Relaxed structures from a DFT study of these cases:
- N on O's site near the interface of amorphous HfO2 on amorphous InGaZn4O7
- N on O's site with added H near the interface of amorphous HfO2 on amorphous InGaZn4O7

They can include metastable forms and reference structures, such as a clean host or a free molecule. Learned potentials proposed many of the starting structures, and made any amorphous part.

A periodic cell (Ga11HHf40In11NO156Zn44, charge +6), relaxed in HSE06:
264
Lattice="11 0 0 0 11 0 0 0 26.5684" pbc="T T T"
O 4.417 8.554 0.097
O 2.92 6.478 0.615
O 10.925 7.143 0.607
In 1.574 2.494 0.775
O 6.797 8.981 0.911
O 9.699 9.557 0.854
Zn 0.187 10.815 1.022
Zn 7.314 7.085 1.083
O 6.127 5.546 1.285
Zn 2.791 8.382 1.273
Zn 5.82 1.724 1.428
O 1.373 4.439 1.382
O 1.785 9.911 1.629
In 7.972 10.544 1.55
O 5.085 10.915 1.585
Zn 4.372 6.003 1.914
O 10.863 1.592 1.966
Zn 10.096 8.045 2.157
O 7.76 1.412 2.309
Zn 3.266 10.954 2.312
O 2.612 1.789 2.432
O 5.318 3.209 2.533
Zn 5.574 9.138 2.457
O 8.846 4.056 2.577
Zn 6.874 4.273 2.583
Ga 9.285 2.304 2.728
O 8.42 7.22 2.752
O 4.234 7.848 2.771
Zn 1.525 5.155 3.1
O 3.432 5.467 3.633
Zn 0.942 1.747 3.658
In 3.691 3.163 3.677
O 6.969 9.934 3.66
O 0.127 6.236 3.938
In 8.934 5.608 3.994
O 10.19 9.035 3.957
O 3.817 10.502 4.244
O 1.703 3.452 4.333
Ga 3.659 7.19 4.389
Zn 8.123 8.601 4.417
Zn 5.645 0.079 4.483
O 9.869 1.761 4.489
O 6.983 4.769 4.513
O 2.114 8.232 4.699
Ga 0.317 7.838 4.832
Zn 10.017 10.822 4.803
O 4.99 1.963 4.977
O 1.068 0.208 5.146
Ga 2.509 9.954 5.331
Zn 6.398 3.206 5.389
Zn 0.705 4.663 5.535
O 8.028 7.098 5.609
O 9.718 4.799 5.778
O 4.817 7.306 5.805
Zn 6.314 6.037 5.859
Zn 9.445 2.889 6.112
O 8.803 10.181 6.222
Ga 0.947 1.389 6.608
Zn 4.402 1.387 6.666
O 5.32 4.393 6.749
O 1.968 5.707 6.671
O 10.995 7.91 6.653
O 5.793 10.722 6.683
O 7.648 2.226 6.779
O 0.391 3.086 6.815
Ga 7.617 0.332 6.968
Zn 5.085 8.807 6.976
Zn 3.587 4.889 7.132
In 9.22 6.398 7.127
O 2.872 9.291 7.104
O 2.618 0.997 7.299
Zn 1.845 7.486 7.524
O 10.568 0.672 7.647
Zn 10.132 9.45 7.579
O 7.518 5.386 8.086
Zn 0.937 4.453 8.161
O 5.033 2.018 8.444
In 6.446 3.582 8.397
O 10.588 5.737 8.541
Ga 2.396 10.516 8.513
O 5.85 8.253 8.749
O 7.494 0.009 8.839
Zn 5.538 0.184 8.813
O 9.026 8.032 8.824
O 2.735 4.161 8.864
O 0.674 9.776 9.046
Zn 3.225 2.342 9.299
Ga 0.103 0.796 9.367
O 2.742 7.251 9.388
O 3.957 10.4 9.531
O 0.043 3.004 9.647
In 6.661 6.387 9.658
O 1.863 0.975 9.831
Ga 9.918 6.708 9.906
Zn 4.229 8.45 9.895
O 5.311 4.821 10.017
In 7.553 9.181 9.991
H 1.263 7.215 10.218
Zn 7.949 1.144 10.439
In 3.289 5.492 10.42
O 7.264 2.932 10.45
N 10.758 3.806 10.525
O 9.915 0.426 10.719
O 0.469 7.256 10.826
O 8.559 5.908 10.869
In 0.066 9.363 11.032
O 3.904 2.14 11.195
O 6.622 7.737 11.244
Zn 5.489 3.301 11.417
O 9.159 8.705 11.445
O 7.092 10.757 11.489
In 3.456 0.083 11.59
O 10.206 3.326 11.551
Zn 8.309 4.148 11.589
O 4.314 9.116 11.798
O 2.122 4.672 12.004
O 1.708 9.951 12.079
O 4.005 6.573 12.154
Zn 10.389 1.433 12.321
Zn 2.437 2.788 12.307
Zn 8.368 7.113 12.496
Zn 2.689 8.24 12.514
Ga 5.334 7.777 12.686
Zn 8.595 10.122 12.662
O 1.074 1.623 13.092
Zn 0.78 5.634 13.118
Zn 6.196 0.048 13.246
O 5.148 3.987 13.221
O 4.31 0.469 13.51
O 8.269 4.043 13.492
Zn 3.563 5.162 13.485
O 9.112 0.895 13.657
O 6.711 6.913 13.671
O 1.631 7.302 13.734
O 9.786 6.481 13.757
O 10.315 9.692 13.831
Zn 1.041 10.758 13.894
O 6.549 1.853 13.997
Zn 6.545 4.96 14.064
O 7.316 9.677 14.212
Ga 8.238 2.351 14.336
O 2.93 2.903 14.272
O 0.186 4.327 14.431
Zn 10.883 7.959 14.427
O 4.615 8.328 14.57
Hf 4.79 2.384 14.784
Hf 1.105 2.674 15.035
O 2.154 9.773 15.096
Zn 4.081 10.259 15.113
Hf 9.454 5.107 15.276
O 3.102 5.671 15.258
Hf 9.035 10.257 15.385
Hf 6.705 7.983 15.482
O 0.587 0.894 15.725
O 9.287 3.01 15.72
O 7.466 5.318 15.737
Hf 2.661 7.641 15.677
O 8.628 8.267 15.987
O 5.018 3.876 16.13
O 4.819 0.894 16.172
O 0.739 7.655 16.204
O 7.938 0.704 16.325
O 10.376 9.815 16.748
O 1.853 3.354 16.767
O 6.036 9.419 16.801
O 5.773 6.889 16.921
Hf 1.379 10.38 17.038
Hf 3.345 4.743 17.054
O 9.779 5.894 17.083
O 3.163 9.157 17.145
Hf 8.946 2.108 17.546
Hf 6.064 0.327 17.625
Hf 6.551 5.01 17.559
O 3.209 6.71 17.557
Hf 10.282 7.862 17.599
Hf 4.721 8.217 18.049
O 2.152 0.844 18.076
O 7.46 3.298 18.064
O 10.348 3.51 18.209
O 10.408 0.94 18.389
O 4.809 4.623 18.547
Hf 1.044 2.387 18.564
O 0.678 9.164 18.677
O 7.755 0.722 18.84
O 7.729 6.045 18.846
O 8.863 8.722 18.918
O 5.053 10.114 18.909
O 2.315 4.063 19.142
O 5.317 1.706 19.225
O 0.179 6.581 19.199
Hf 9.544 5.129 19.252
Hf 9.402 10.638 19.669
O 5.612 7.568 19.786
Hf 4.227 3.408 20.103
Hf 7.692 7.736 20.298
O 8.677 3.605 20.397
Hf 1.638 5.599 20.394
Hf 4.444 0.115 20.509
O 0.669 2.083 20.522
Hf 7.216 2.091 20.513
Hf 1.246 8.903 20.545
O 2.505 10.433 20.594
O 2.686 7.431 20.671
O 9.01 1.146 20.948
O 10.858 4.684 20.88
O 8.952 6.424 21.011
O 10.913 10.39 21.041
O 3.375 1.805 21.052
O 5.923 3.6 21.101
O 8.362 9.575 21.259
O 6.206 0.57 21.435
O 3.397 4.832 21.365
Hf 10.074 2.763 21.627
Hf 4.69 7.45 21.67
O 4.745 9.522 21.797
Hf 1.641 0.856 21.87
O 0.018 7.907 22.035
O 6.72 8.037 22.154
O 1.333 5.8 22.476
O 5.727 5.952 22.577
Hf 10.077 5.953 22.631
O 7.694 2.541 22.666
Hf 6.585 10.053 22.729
O 1.511 3.002 22.836
O 1.572 9.649 22.926
Hf 9.927 9.886 22.869
O 10.851 1.072 23.002
Hf 6.465 4.147 23.049
O 10.179 3.936 23.286
Hf 2.761 4.405 23.287
O 3.587 7.43 23.367
O 8.197 5.482 23.508
Hf 1.546 7.635 23.497
O 4.571 3.453 23.625
O 8.287 10.858 23.587
O 2.613 0.843 23.658
O 8.916 8.195 23.723
Hf 7.096 7.127 24.094
O 5.712 0.579 24.209
O 6.07 8.921 24.496
Hf 0.369 2.458 24.555
O 10.943 6.717 24.558
Hf 7.688 1.488 24.656
O 10.787 9.692 24.749
Hf 4.096 1.807 24.84
O 2.418 5.723 24.822
Hf 1.862 10.414 24.901
O 7.138 3.548 25.007
Zn 9.052 4.134 25.022
O 9.466 2.058 25.185
O 5.598 6.064 25.18
O 2.347 2.975 25.347
O 2.134 8.429 25.296
Hf 3.924 7.125 25.421
Hf 9.845 8.131 25.67
O 3.638 0 25.802
O 10.921 4.124 25.77
O 8.167 7.07 25.897
O 0.886 0.902 25.996
Hf 5.523 10.154 26.092
O 7.19 0.418 26.331
Zn 5.848 4.366 26.28
O 5.025 2.584 26.396
Hf 1.047 5.677 26.388

A periodic cell (Ga11HHf40In11NO156Zn44, charge +5, net moment 1 μB), relaxed in HSE06:
264
Lattice="11 0 0 0 11 0 0 0 26.5684" pbc="T T T"
O 4.971 2.651 0.082
O 4.381 8.633 0.053
O 2.874 6.556 0.533
O 10.918 7.158 0.551
In 1.477 2.555 0.826
O 6.803 8.931 0.778
O 9.707 9.524 0.846
Zn 0.141 10.844 1.001
Zn 7.27 7.007 1.054
Zn 2.709 8.499 1.162
O 1.298 4.533 1.345
O 6.004 5.468 1.397
In 7.966 10.498 1.493
Zn 5.828 1.764 1.628
O 1.786 10.053 1.628
O 5.103 10.941 1.555
Zn 4.25 6.115 1.844
O 10.812 1.648 1.951
Zn 3.276 0.135 2.235
O 7.759 1.397 2.223
Zn 10.081 7.941 2.152
Zn 5.538 9.085 2.241
O 2.579 1.962 2.493
O 8.709 4.115 2.643
Ga 9.213 2.378 2.665
Zn 6.725 4.275 2.722
O 8.342 7.212 2.724
O 4.112 7.953 2.677
Zn 1.32 5.296 3.046
O 5.474 2.849 3.304
O 6.978 9.843 3.492
O 3.309 5.576 3.565
Zn 0.839 1.873 3.693
O 10.973 6.506 3.727
In 3.506 3.373 3.81
O 10.097 9.179 3.909
In 8.863 5.677 4.067
O 1.431 3.66 4.235
O 3.773 10.944 4.243
Ga 3.558 7.309 4.31
Zn 8.128 8.579 4.332
O 9.775 1.898 4.42
Zn 5.64 10.745 4.427
O 6.883 4.905 4.599
O 2.06 8.42 4.571
Zn 9.924 10.971 4.658
Ga 0.27 8.002 4.768
O 1.02 0.34 5.143
Ga 2.491 10.122 5.218
Zn 6.144 3.293 5.313
O 4.853 7.628 5.537
Zn 0.674 4.721 5.633
O 8.044 7.177 5.648
O 4.209 3.184 5.794
Zn 6.247 6.31 5.755
O 9.732 4.962 5.858
Zn 9.316 3.036 6.006
O 8.768 10.562 6.144
O 5.734 0.051 6.379
O 10.924 7.979 6.555
Ga 0.917 1.315 6.729
Zn 4.298 1.465 6.673
O 7.495 2.47 6.704
O 1.977 5.695 6.692
O 0.185 2.949 6.795
Ga 7.48 0.564 6.913
Zn 4.871 9.015 6.888
O 2.993 9.626 6.93
Zn 3.602 4.714 7.127
O 5.501 5.162 7.287
In 9.267 6.595 7.28
Zn 9.951 9.571 7.395
O 2.561 1.171 7.541
Zn 1.449 7.284 7.797
O 10.996 0.206 7.933
Zn 0.92 4.215 8.123
O 5.065 2.028 8.46
In 6.461 3.578 8.549
O 10.892 5.854 8.534
O 9.029 8.308 8.487
O 5.834 8.557 8.492
Ga 2.295 10.447 8.524
O 7.787 5.404 8.559
O 7.445 0.098 8.731
Zn 5.546 0.219 8.946
O 2.664 4.035 8.895
In 5.783 6.443 8.968
O 1.373 8.872 9.061
O 3.628 6.888 9.181
Zn 3.19 2.218 9.326
O 10.829 2.891 9.496
H 8.177 5.507 9.476
O 3.934 10.448 9.533
Ga 0.03 0.969 9.611
Zn 4.191 8.564 9.846
In 7.645 9.016 9.79
O 1.763 0.675 10.033
O 5.256 4.646 10.09
Ga 10.563 5.658 10.306
Zn 7.925 1.017 10.455
O 7.229 2.793 10.5
In 3.215 5.358 10.516
N 10.875 3.674 10.573
O 6.702 7.348 10.694
O 9.804 0.442 10.819
O 8.863 5.609 10.908
In 0.423 8.646 10.89
O 3.843 2.011 11.209
O 0.784 6.61 11.231
O 9.373 8.56 11.315
Zn 5.432 3.197 11.445
O 7.165 10.474 11.392
O 10.267 3.223 11.632
Zn 8.316 3.928 11.639
In 3.415 10.948 11.598
O 4.564 9.035 11.767
Ga 5.58 7.499 12.124
O 1.814 9.636 12.122
O 2.26 4.488 12.158
O 4.045 6.495 12.214
Zn 8.577 6.989 12.287
Zn 10.372 1.401 12.427
Zn 2.45 2.603 12.446
Zn 8.81 10.027 12.467
Zn 3.11 8.195 12.954
Zn 0.915 5.694 13.085
Zn 6.168 10.822 13.134
O 1.02 1.488 13.325
O 5.172 3.916 13.25
O 6.76 6.957 13.421
O 4.302 0.338 13.491
O 8.232 3.948 13.547
Zn 3.613 5.085 13.565
O 9.072 0.77 13.687
Zn 1.039 10.523 13.722
O 6.522 1.704 13.839
O 9.789 6.45 13.754
Zn 6.571 4.987 13.946
O 1.687 7.329 13.926
O 10.283 9.611 13.88
O 7.262 9.557 14.182
Ga 8.168 2.209 14.388
O 2.957 2.758 14.365
O 0.337 4.438 14.52
Zn 10.875 7.889 14.48
Hf 4.849 2.322 14.764
O 4.306 8.362 14.784
Hf 1.076 2.706 15.129
Hf 9.46 5.051 15.193
Zn 3.981 10.305 15.212
O 3.195 5.644 15.328
O 2.01 10.18 15.289
Hf 8.905 10.194 15.312
Hf 6.697 7.86 15.385
O 9.396 2.974 15.578
O 7.443 5.619 15.577
Hf 2.643 7.562 15.835
O 8.581 8.21 15.989
O 5.197 3.834 16.089
O 7.92 0.785 16.226
O 4.886 0.874 16.198
O 0.69 7.878 16.302
O 0.341 1.365 16.416
O 2.059 3.336 16.775
O 6.118 9.369 16.784
O 10.198 9.95 16.791
O 5.682 6.854 16.877
O 9.773 5.871 16.99
Hf 3.497 4.707 17.08
Hf 1.243 10.405 17.157
O 3.08 9.1 17.276
Hf 9.225 2.024 17.44
Hf 6.65 5.028 17.431
Hf 6.174 0.287 17.585
Hf 10.145 7.861 17.572
O 3.166 6.612 17.685
O 7.9 3.538 17.808
Hf 4.746 8.241 18.032
O 2.286 0.729 18.177
O 10.517 3.492 18.155
Hf 1.183 2.321 18.463
O 4.991 4.542 18.527
O 10.502 0.927 18.637
O 7.866 0.8 18.78
O 7.761 6.107 18.763
O 0.472 9.2 18.778
O 8.763 8.741 18.902
O 5.158 10.104 18.901
O 2.428 4.033 19.126
Hf 9.519 5.017 19.12
O 0.129 6.535 19.101
O 5.427 1.711 19.246
Hf 9.429 10.599 19.678
O 5.593 7.509 19.761
Hf 4.302 3.411 20.087
Hf 1.638 5.629 20.233
O 8.709 3.517 20.341
Hf 7.682 7.665 20.251
Hf 4.491 0.096 20.483
O 0.822 2.114 20.519
Hf 7.251 2.038 20.58
O 2.65 7.464 20.614
Hf 1.244 8.958 20.575
O 2.542 10.454 20.619
O 10.888 4.662 20.781
O 9.018 1.087 21.031
O 8.953 6.352 20.956
O 3.486 1.812 21.089
O 5.975 3.618 21.118
O 10.923 10.428 21.089
O 3.485 4.958 21.276
O 8.357 9.519 21.285
O 6.231 0.502 21.458
Hf 10.178 2.716 21.528
Hf 4.659 7.387 21.631
O 4.787 9.462 21.733
Hf 1.733 0.896 21.888
O 10.963 7.977 22.047
O 6.717 7.915 22.11
O 1.322 5.867 22.36
Hf 10.114 5.886 22.517
O 7.618 2.504 22.698
O 5.625 5.932 22.718
Hf 6.65 9.924 22.655
O 1.617 3.097 22.885
O 1.617 9.697 22.928
Hf 9.907 9.934 22.864
O 10.919 1.133 22.987
Hf 6.445 4.129 23.072
O 10.193 3.91 23.18
Hf 2.837 4.543 23.171
O 3.535 7.472 23.32
O 8.187 5.471 23.473
Hf 1.491 7.684 23.481
O 8.25 10.884 23.554
O 2.626 0.927 23.724
O 4.548 3.494 23.713
O 8.788 8.301 23.789
Hf 7.079 7.097 24.119
O 5.646 0.682 24.34
O 6.009 8.914 24.433
Hf 0.388 2.51 24.54
O 10.896 6.736 24.499
Hf 7.675 1.491 24.632
O 2.405 5.767 24.749
O 10.783 9.683 24.715
Hf 1.844 10.47 24.906
Hf 4.048 1.901 24.991
O 7.09 3.554 25.032
Zn 9.024 4.16 24.954
O 9.457 2.112 25.125
O 5.589 6.133 25.311
O 2.099 8.47 25.289
Hf 3.906 7.203 25.369
O 2.302 2.995 25.501
Hf 9.799 8.141 25.648
O 10.872 4.177 25.706
O 3.589 0.061 25.868
O 8.183 6.956 25.901
O 0.817 0.92 25.981
Hf 5.521 10.221 26.014
O 7.249 0.352 26.278
Zn 5.821 4.387 26.291
Hf 1.024 5.707 26.307

A periodic cell (Ga11HHf40In11NO156Zn44, charge +4), relaxed in HSE06:
264
Lattice="11 0 0 0 11 0 0 0 26.5684" pbc="T T T"
O 4.962 2.648 0.085
O 4.365 8.63 0.065
O 2.865 6.552 0.543
O 10.904 7.152 0.539
In 1.463 2.554 0.84
O 6.782 8.925 0.795
O 9.699 9.515 0.853
Zn 0.132 10.837 1.013
Zn 7.263 7.006 1.062
Zn 2.714 8.488 1.208
O 1.272 4.533 1.36
O 5.998 5.468 1.4
In 7.955 10.487 1.501
Zn 5.817 1.767 1.641
O 1.786 10.054 1.625
O 5.099 10.939 1.556
Zn 4.246 6.119 1.862
O 10.807 1.645 1.956
Zn 3.271 0.141 2.241
O 7.755 1.394 2.217
Zn 10.084 7.921 2.16
Zn 5.52 9.079 2.266
O 2.571 1.966 2.503
O 8.712 4.117 2.648
Ga 9.206 2.377 2.664
Zn 6.728 4.289 2.736
O 8.335 7.202 2.729
O 4.1 7.94 2.717
Zn 1.306 5.285 3.074
O 5.474 2.861 3.301
O 6.979 9.834 3.501
O 3.309 5.56 3.56
Zn 0.828 1.89 3.713
O 10.968 6.543 3.681
In 3.506 3.373 3.823
O 10.092 9.182 3.916
In 8.886 5.676 4.082
O 3.786 10.95 4.234
O 1.431 3.668 4.263
Zn 8.131 8.563 4.336
O 9.771 1.895 4.413
Ga 3.535 7.269 4.369
Zn 5.65 10.737 4.452
O 6.901 4.907 4.612
O 2.061 8.432 4.562
Zn 9.923 10.97 4.659
Ga 0.275 8.005 4.771
O 1.028 0.333 5.137
Ga 2.507 10.123 5.209
Zn 6.145 3.31 5.335
O 4.876 7.635 5.54
Zn 0.761 4.732 5.73
O 8.08 7.164 5.658
O 4.218 3.192 5.798
Zn 6.275 6.318 5.779
O 9.793 4.963 5.856
Zn 9.328 3.047 5.995
O 8.793 10.59 6.167
O 5.75 0.067 6.386
O 2.124 5.862 6.499
O 10.933 7.97 6.555
Ga 0.926 1.279 6.736
Zn 4.303 1.475 6.681
O 7.511 2.484 6.704
O 0.198 2.916 6.757
Ga 7.493 0.582 6.925
Zn 4.871 9 6.914
O 3.02 9.666 6.924
Zn 3.599 4.766 7.134
O 5.518 5.171 7.296
In 9.316 6.572 7.309
Zn 9.976 9.566 7.396
O 2.569 1.197 7.555
Zn 1.493 7.249 7.771
O 0.054 0.163 7.962
Zn 0.813 4.002 8.252
O 5.074 2.044 8.457
O 10.979 5.788 8.511
O 9.035 8.307 8.466
O 5.855 8.557 8.512
Ga 2.285 10.459 8.532
In 6.474 3.591 8.56
O 7.811 5.409 8.558
O 7.451 0.111 8.741
O 2.64 4.076 8.846
Zn 5.551 0.238 8.954
In 5.81 6.443 8.995
O 1.428 8.836 9.032
O 3.661 6.902 9.181
Zn 3.202 2.262 9.316
O 10.684 2.859 9.495
H 8.251 5.51 9.463
O 3.941 10.461 9.532
Ga 0.033 1.018 9.63
In 7.675 9.02 9.786
Zn 4.202 8.581 9.857
O 1.764 0.662 10.044
O 5.231 4.657 10.089
Ga 10.72 5.45 10.32
Zn 7.948 1.041 10.456
O 7.204 2.798 10.499
In 3.18 5.402 10.522
N 0.175 3.538 10.705
O 6.77 7.338 10.713
O 8.975 5.607 10.82
In 0.476 8.571 10.84
O 9.818 0.456 10.862
O 3.821 2.046 11.197
O 0.885 6.559 11.187
O 9.438 8.553 11.277
O 7.231 10.466 11.403
Zn 5.422 3.218 11.451
Zn 8.41 3.924 11.547
In 3.397 10.979 11.593
O 10.26 3.277 11.726
O 4.613 9.066 11.764
Ga 5.622 7.531 12.124
O 1.839 9.598 12.102
O 2.323 4.55 12.218
O 4.088 6.527 12.216
Zn 8.641 6.966 12.199
Zn 2.325 2.652 12.33
Zn 8.963 10.1 12.36
Zn 10.358 1.515 12.457
Zn 3.131 8.193 12.95
Zn 0.917 5.684 13.101
Zn 6.181 10.796 13.104
O 1.043 1.46 13.31
O 5.204 3.925 13.264
O 6.789 6.98 13.427
O 4.314 0.337 13.473
O 8.241 3.985 13.485
Zn 3.663 5.104 13.574
O 9.084 0.795 13.722
O 9.818 6.436 13.718
Zn 1.031 10.504 13.678
O 6.521 1.692 13.814
Zn 6.607 5.023 13.894
O 1.683 7.33 13.926
O 10.266 9.614 13.855
Ga 8.152 2.268 14.308
O 2.975 2.755 14.306
O 7.194 9.569 14.252
O 0.329 4.393 14.545
Zn 10.866 7.897 14.46
Hf 4.849 2.318 14.738
O 4.283 8.361 14.788
Hf 1.131 2.68 15.102
Hf 9.455 5.053 15.176
Zn 3.969 10.309 15.181
O 3.191 5.639 15.334
O 1.996 10.206 15.268
Hf 8.869 10.208 15.28
Hf 6.685 7.858 15.391
O 9.253 3.009 15.605
O 7.435 5.602 15.579
Hf 2.628 7.551 15.833
O 8.573 8.199 15.98
O 5.188 3.817 16.103
O 4.876 0.865 16.184
O 7.887 0.735 16.279
O 0.673 7.884 16.292
O 0.32 1.389 16.396
O 2.087 3.303 16.772
O 6.092 9.341 16.817
O 10.181 9.947 16.758
O 5.651 6.837 16.879
O 9.764 5.869 16.978
Hf 3.495 4.698 17.08
Hf 1.215 10.399 17.127
O 3.05 9.089 17.27
Hf 9.169 2.027 17.437
Hf 6.633 5.016 17.421
Hf 10.115 7.868 17.548
Hf 6.153 0.268 17.575
O 3.135 6.6 17.698
O 7.86 3.525 17.886
Hf 4.715 8.232 18.036
O 2.244 0.714 18.172
O 10.486 3.492 18.155
Hf 1.153 2.315 18.441
O 4.977 4.547 18.538
O 10.464 0.928 18.617
O 7.829 0.797 18.809
O 7.75 6.115 18.753
O 0.439 9.206 18.766
O 8.742 8.748 18.896
O 5.118 10.098 18.907
O 2.407 4.024 19.125
Hf 9.5 5.016 19.122
O 0.113 6.538 19.099
O 5.396 1.712 19.254
Hf 9.408 10.605 19.674
O 5.578 7.506 19.765
Hf 4.283 3.404 20.084
Hf 1.626 5.634 20.215
Hf 7.667 7.666 20.242
O 8.693 3.536 20.379
Hf 4.476 0.096 20.488
O 0.808 2.102 20.511
Hf 7.237 2.044 20.578
O 2.635 7.471 20.609
Hf 1.221 8.957 20.553
O 2.526 10.448 20.618
O 10.882 4.664 20.777
O 9.008 1.096 21.033
O 8.94 6.358 20.955
O 3.468 1.809 21.102
O 5.952 3.615 21.124
O 10.909 10.43 21.086
O 3.472 4.966 21.268
O 8.344 9.52 21.286
O 6.221 0.5 21.458
Hf 10.174 2.718 21.527
Hf 4.645 7.387 21.631
O 4.772 9.462 21.743
Hf 1.717 0.888 21.886
O 10.948 7.986 22.041
O 6.703 7.913 22.108
O 1.309 5.876 22.353
Hf 10.104 5.885 22.512
O 7.59 2.497 22.709
O 5.609 5.931 22.719
Hf 6.64 9.922 22.655
O 1.605 3.109 22.89
O 1.603 9.706 22.933
Hf 9.894 9.933 22.861
O 10.906 1.136 22.986
Hf 6.428 4.126 23.076
O 10.182 3.912 23.18
Hf 2.826 4.556 23.162
O 3.518 7.462 23.321
O 8.172 5.47 23.473
Hf 1.476 7.691 23.475
O 8.238 10.884 23.554
O 2.598 0.936 23.735
O 4.53 3.497 23.72
O 8.772 8.301 23.786
Hf 7.062 7.096 24.119
O 5.632 0.685 24.35
O 5.996 8.914 24.437
Hf 0.382 2.506 24.543
O 10.881 6.737 24.488
Hf 7.661 1.488 24.636
O 10.768 9.681 24.714
O 2.392 5.761 24.754
Zn 9.013 4.157 24.947
Hf 1.829 10.469 24.915
Hf 4.033 1.903 24.997
O 7.078 3.554 25.039
O 9.446 2.112 25.122
O 5.571 6.134 25.311
O 2.086 8.467 25.285
Hf 3.885 7.203 25.378
O 2.287 2.991 25.52
Hf 9.787 8.138 25.646
O 10.86 4.175 25.705
O 3.577 0.06 25.87
O 8.166 6.961 25.902
O 0.799 0.915 25.986
Hf 5.508 10.218 26.025
O 7.246 0.335 26.277
Zn 5.81 4.388 26.298
Hf 1.015 5.699 26.315
